Crystal & Space group & System & Method & Remark & Result \\
\hline
Na$_{2}$Si$_{2}$O$_{5}$ (amorphous) & - & reaction Na-O + H2O → Na-OH + H-O of one molecule with one Na-O bond, for the bond with the lowest-energy transition state found & PBE0-D3(BJ) on r2SCAN+rVV10 geometries & barely checked against measurements; a learned potential made the glass; probably about 0.2 eV too low, to judge by coupled cluster on molecules; the search is unsure in glasses with a metal; not counting bonds whose product is barely a minimum & activation barrier (from the molecule's lowest state beside the bond) 0.55 eV \\
(Y, Nb) co-doped monoclinic HfO$_{2}$ (P21/c) with 12.5% Y and 12.5% Nb on the cation sites & - & stress-free, Hf$_{24}$Y$_{4}$Nb$_{4}$O$_{64}$ SQS supercell, one configuration & r2SCAN & - & mean static permittivity (at fixed strain) 19.6; lowest principal static permittivity (at fixed strain) 15.8; middle principal static permittivity (at fixed strain) 20.3; highest principal static permittivity (at fixed strain) 22.5 \\
reaction Al(C$_{2}$H$_{5}$)$_{3}$* + TiCl$_{4}$* → Al(C$_{2}$H$_{5}$)$_{3}$Cl* + TiCl$_{3}$* on the Al-terminated Al$_{3}$Ti(110) surface & - & - & harmonic transition-state theory on r2SCAN+rVV10//rev-vdW-DF2 & the same calculation in rev-vdW-DF2 missed its lab check on barriers; may include the slab's own magnetism; only an estimate, as no saddle converged; a reactant or product has no intact minimum & log10 of the backward rate constant in s⁻¹ (300 °C, per site at unit coverages) 5.7 \\
cleavage of chlorine from surface-bound AlH(CH$_{3}$)Cl, with AlH(CH$_{3}$) and Cl both staying adsorbed, on RuAl(100) terminated by aluminum & - & - & harmonic transition-state theory on optB88-vdW//rev-vdW-DF2 & the same calculation in rev-vdW-DF2 missed its lab check on barriers & log10 of the forward rate constant in s⁻¹ (200 °C) 6.8; log10 of the forward rate constant in s⁻¹ (300 °C) 7.9; log10 of the forward rate constant in s⁻¹ (400 °C) 8.6; log10 of the backward rate constant in s⁻¹ (300 °C, per site at unit coverages) 11.7; log10 of the reaction probability per collision from the gas (300 °C) 0.0 \\
N at the Σ5 (001) twist grain boundary in fcc Ir & - & one solute atom per 0.74 nm² & PBEsol & only its sign in r2SCAN was checked against measurements & Rice-Wang change in the work of separation per solute atom (negative if embrittling) (solute at its most stable site on either fracture surface) -2.26 eV \\
CH$_{2}$OH on F-precovered Mo(110) (10.7 F/nm²) & - & slab cell with a surface area of 1.12 nm² & optB88-vdW//rev-vdW-DF2 & the same calculation in rev-vdW-DF2 missed its lab check on clean surfaces; the layer rearranges into a higher form than its reference, and a lower one may exist; the layer has a lower arrangement that the search missed & formation energy (against CH4(g), H2O(g) and H2(g)) 0.68 eV; change in adsorption energy from the clean surface (positive if weaker) 0.20 eV \\
IGZO & P2/m & substitutional Sb impurity at the Ga site, ordered cations, spin moment of 0 μB in the +2 charge state and 1 μB in the +1 charge state & HISS & one charge is never the lowest (negative U); from an extrapolated curve; such barriers missed their lab check, and real ones can be far lower & classical capture barrier from the configuration-coordinate curves (electron capture at charge +2) 0.10 eV; Marcus capture barrier (electron capture at charge +2) 0.12 eV; Marcus capture barrier (hole capture at charge +1) 0.71 eV \\
clean (0001) surface of ruthenium & - & surface Ru atom (bonded to 9 Ru, and to Al of the adsorbate; level with the adsorbate-free surface's top heavy atom; one of 2 alike) beside reacted AlMe2(OiPr) (split into C4H10AlO (on Ru) and CH3 (on Ru)), surface coverage 0.99 nm⁻² & RPBE ΔSCF on r2SCAN+rVV10 geometries & its lab check passed, but had no case like this; other products may be lower & core-level Ru 3d5/2 binding energy (from the Fermi level, calibrated to one measured line) 279.56 eV; core-level Ru 3d5/2 binding-energy shift (relative to the substrate's own line) -0.44 eV \\
Al(N(CH$_{3}$)$_{2}$)F$_{2}$* on Al-terminated Al$_{3}$Ta(110) & - & - & rev-vdW-DF2 & this method missed its lab check on binding energies & harmonic free energy of adsorption at 10 Pa (200 °C) -1.32 eV; harmonic free energy of adsorption at 10 Pa (300 °C) -1.03 eV; harmonic free energy of adsorption at 10 Pa (400 °C) -0.75 eV \\
CH$_{2}$CCCCH$_{2}$ adsorption on Ru/Si-terminated CsCl-type RuSi(110) & - & - & optB88-vdW//rev-vdW-DF2 & the same calculation in rev-vdW-DF2 missed its lab check & adsorption energy (negative if bound) -2.29 eV; formation energy (against CH4(g) and H2(g)) 6.73 eV \\
bare TiN(100) & - & surface Ti atom (bonded to 5 N, and to F of the adsorbate; 0.1 Å above the adsorbate-free surface's top heavy atom; one of 2 alike) beside reacted F2 (split into 2 × F (on Ti)), coverage 0.86 per nm² & PBEsol ΔSCF on r2SCAN+rVV10 geometries & its lab check passed, but had no case like this; its calibration, in a metal, may not carry over; other products may be lower & core-level Ti 2p3/2 binding energy (from the Fermi level, calibrated to one measured line) 455.54 eV \\
bare copper(111) & - & RuO4 adsorbed on a full inhibitor layer of butanoic acid (bound by nPrCOOH → C4H7O2* + ½ H2; 6.1 per nm²), in-plane cell area 1.48 nm² & transition-state theory on rev-vdW-DF2//r2SCAN+rVV10 & not checked against measurements; it binds more strongly between the inhibitors; the adsorbed precursor is ionized, so this holds only at about one per cell; with estimated vibrations & Arrhenius activation energy of molecular desorption (250 °C) 0.44 eV; log10 of the rate constant of molecular desorption in s⁻¹ (150 °C) 10.2; log10 of the rate constant of molecular desorption in s⁻¹ (250 °C) 11.2; log10 of the rate constant of molecular desorption in s⁻¹ (350 °C) 11.8 \\
α-quartz SiO2 & P3221 & N on O's site next to N on O's site, charge +1, spin 1/2, about C1 symmetry, nucleus: O with 2 Si at 1.59 to 1.63 Å, 2.74 Å from the atom with the most spin & HSE06 & - & net p spin on the atom (in its PAW sphere) 0.009 electrons \\
gaseous ScCl & - & name: scandium monochloride & ωB97M-V//ωB97X-D3(BJ) & a ground state's spin is unsure; spin-contaminated & change in the anion's energy on relaxing from the neutral's geometry -0.13 eV \\
previously adsorbate-free (110) face of GaAs loaded with 4.4 HF per square nanometer & - & removal of one surface atom as GaF(g), 1.35 nm² slab cell & rev-vdW-DF2//r2SCAN+rVV10 & not checked against measurements; an upper bound & removal energy (at the easiest site found, with any ligands taken from the surface) 2.91 eV \\
pristine p(2×2)-reconstructed Si(100) with buckled dimers & - & Cl atom (bonded to Si of the surface; 1.7 Å above the adsorbate-free surface's top heavy atom; one of 2 alike) of reacted InCl3 (split into In (on Si) and 3 × Cl (on Si)), surface coverage 0.85 nm⁻² & HSE06 ΔSCF on r2SCAN+rVV10 geometries & not checked against measurements; other products may be lower & core-level Cl 2p3/2 binding-energy shift (relative to Cl bonded to In in gaseous InCl3) -1.89 eV \\